DFT results

KBaGeP2 [Fmmm] by r2SCAN => E_form -0.76 eV per atom
NbWNO7 [Imm2] by r2SCAN => magnetic moment 0.00 μ_B/atom
ZnScGaO4 [R3m] by a calculation of effective masses (r²SCAN on HSE06's structure, without spin-orbit coupling) (remark: or more) => hole effective mass in the heaviest direction 50 m0
RbTlTe2O6 [R3m] by r²SCAN+rVV10 => volumetric mass density 7.51 g/cm^3, ΔE vs. competing phases 140 meV per atom, crystal binding energy relative to isolated atoms 3.67 eV per atom
K2S3 [Cmc21] by r²SCAN+rVV10 with independent particles and HSE06's gap, at long wavelengths => independent-particle birefringence Δn in the long-wavelength limit 0.399, long-wavelength refractive index (IPA) 2.01
molybdenum triboride [R-3m] by linear response in r²SCAN => EPC constant λ 0.41
NaPtGa [Pnma] by r2SCAN => solar absorptance α_s (flat surface) 35 %, −ε_1/ε_2 at 633 nm 0.64, reflectance (633 nm) 66 %, luminous transmittance T_lum at a film thickness of 10 nm 31 %
barium iron niobate [P4/mmm] by r2SCAN => volumetric mass density 6.41 g/cm^3, ΔE vs. competing phases 15 meV per atom, crystal binding energy relative to isolated atoms 6.06 eV per atom
Ba2MnS3 [Pnma] by r²SCAN+rVV10 => conduction-band density of states effective mass 0.62 m0, electron effective mass in the lightest direction 0.49 m0, heaviest principal electron mass 0.83 m0, energy of the next band above the CBM at the same k-point, relative to the CBM 0.41 eV, density of states effective mass of holes m_dh 4.33 m0, hole effective mass in the lightest direction 2.93 m0
ScNiSn [F-43m] by r2SCAN => magnetic moment 0.00 μ_B/atom
Li5B2 [R-3m] by r²SCAN+rVV10 => average volume per atom 15.3 Å³/atom
Cs3TlCl4 [Fmm2] by r2SCAN => conduction-band density of states effective mass 2.084 m0, electron effective mass in the lightest direction 0.742 m0, heaviest principal electron mass 23.416 m0, energy of the next band above the CBM at the same k-point, relative to the CBM 0.12 eV, density of states effective mass of holes m_dh 1.957 m0, hole effective mass in the lightest direction 0.919 m0
lanthanum disilicide [P6/mmm] by phonons alone in r²SCAN, at 300 K => mean free path of conduction electrons at 300 K with the r2SCAN meta-GGA 3.2 nm
Nb2O2Br3Cl [P1] by r²SCAN+D4 => average volume per atom 22.6 Å³/atom
BiPtSe [P213] by r2SCAN => E_form -0.39 eV per atom
Zr(BO3)F [P21/m] by HSE06 => calculated E_g^dir 5.69 eV, volumetric mass density 3.46 g/cm^3
LiZr2GaAl4 [P4/mmm] by PBEsol => magnetic moment 0.00 μ_B/atom
AgAl2SbTe2 [I-4m2] by r²SCAN+rVV10 => volumetric mass density 4.98 g/cm^3, ΔE vs. competing phases 23 meV per atom, crystal binding energy relative to isolated atoms 3.40 eV per atom
CsZn4SnAs2 [P-6m2] by r2SCAN => calculated bandgap 0.00 eV
HgTl2 [I4/mmm] by r2SCAN => average volume per atom 28.7 Å³/atom
Ba2Bi2O5 [P21/c] by r2SCAN (remark: without LO-TO splitting) => maximum zone-center phonon frequency (no LO-TO splitting) 596 cm^-1
ScTi3As2 [I4mm] by r2SCAN => average volume per atom 16.8 Å³/atom
LuThSe4 [P4mm] by optB86b-vdW => average volume per atom 23.6 Å³/atom
SrAl2H2 [P-3m1] by r2SCAN => E_form -0.37 eV per atom